{"compound": "TaWCo6", "space_group": "P-6m2, no. 187", "system": "Ni atom occupying a Co lattice site (NiCo) (site 2 of 2), doped with 16.7% nickel", "method": "r2SCAN+rVV10", "DOS within ~0.4 eV of E_F [states/eV per atom]": 0.612, "DOS spin polarization near E_F [%]": -10.17, "total magnetic moment per cell [Bohr magnetons]": 3.084, "largest single-site spin moment (m_max) [Bohr magnetons]": 0.896}